Computed values

With r²SCAN, we obtain for CuP [Cmcm] (constrained to the RuP lattice) a DOS within ~0.2 eV of E$_F$ of 0.395 states/eV per atom, an intraband plasma frequency ω$_p$ (isotropic average) of 6.714 eV and a ρ × λ (directional average) of 9.644 10⁻¹⁶ Ω m².
Calculations on V2FePd5 [I4/mmm] (on the lattice of Co2FePd5) with PBEsol yield a DOS within ~0.2 eV of E$_F$ of 1.016 states/eV per atom, a spin polarization near the Fermi level of -19.80 % and a largest single-site spin moment (m$_{max}$) of 3.196 μB.
Calculations on Ti$_4$Cr [I4/m] ((001) plane strained biaxially by +3%) with r²SCAN yield a DOS within ~0.2 eV of E$_F$ of 1.282 states/eV per atom, a ΔE vs. the undeformed cell of 17.97 meV per atom and a mean biaxial stress (tension positive) of 5.725 GPa.
With HSE06, we obtain for Ta4Nb4MnFe [Cmmm] a DOS within ~0.2 eV of E$_F$ of 0.545 states/eV per atom.
With OFR2, we obtain for Zr$_2$AlC [R3m] (constrained to the Ti$_2$AlC lattice) a DOS within ~0.2 eV of E$_F$ of 0.657 states/eV per atom and a ⟨v$_F$⟩ of 3.150 10⁵ m/s.
With HSEsol, we obtain for CaNiCu [Imma] a DOS within ~0.2 eV of E$_F$ of 0.247 states/eV per atom.
With PBEsol, we obtain for PdSn [P6$_3$/mmc] a DOS within ~0.2 eV of E$_F$ of 0.467 states/eV per atom, a ⟨v$_F$⟩ of 8.101 10⁵ m/s, an intraband plasma frequency ω$_p$ (isotropic average) of 7.318 eV, a ħω_p,ab of 7.955 eV, a ħω_p,c of 5.841 eV and a ρ × λ (directional average) of 9.286 10⁻¹⁶ Ω m².
With LDA, we obtain for ordered Ta$_2$W$_{0.5}$Mo$_{0.5}$ [P4/mmm] a DOS within ~0.2 eV of E$_F$ of 0.908 states/eV per atom.
Calculations on Sc$_2$IrSn [P4/mmm] with optPBE-vdW yield a DOS within ~0.2 eV of E$_F$ of 0.617 states/eV per atom.
With PBEsol, we obtain for SrMgZnGa$_2$ [I-4m2] ((110) plane strained biaxially by +0.75%) a DOS within ~0.2 eV of E$_F$ of 0.430 states/eV per atom, a ΔE vs. the undeformed cell of 0.733 meV per atom and a mean biaxial stress (tension positive) of 0.746 GPa.
Calculations on TiWSSe$_3$ [P3m1] with GFN1-xTB (tight binding) (remark: doubtful: it relaxed to a cell whose proportions differ from the given one's by over 8%) yield a DOS within ~0.2 eV of E$_F$ of 0.981 states/eV per atom, a polycrystalline shear modulus in the Voigt-Reuss-Hill approximation of 29.67 GPa, a VRH Young's modulus of 74.79 GPa, a stiffness matrix element C11 of 113.0 GPa, a stiffness matrix element C12 of 16.85 GPa and a stiffness matrix element C13 of 30.05 GPa.
With HSE06, we obtain for YCo$_2$P$_2$ [I4/mmm] ((100) plane strained biaxially by -2.4%) a DOS within ~0.2 eV of E$_F$ of 0.201 states/eV per atom, a spin polarization near the Fermi level of 13.71 %, a largest single-site spin moment (m$_{max}$) of 1.016 μB, a ΔE vs. the undeformed cell of 19.51 meV per atom and a mean biaxial stress (tension positive) of -9.995 GPa.